DFT results

- [Al(C8H4O4)(H2O)4]⁺(aq), octahedral, singlet, ligand bound by 2 carboxyl O; ligand, in any protonation state: phthalate: ωB97M-V/SMD//B3LYP-D4 with no outer waters IAO charge on Al 1.50 e, intrinsic atomic orbital charge on the phthalate ligand -1.37 e, IAO group charge averaged over the water ligands 0.22 e, most positive IAO partial charge among the hydrogen atoms 0.454 e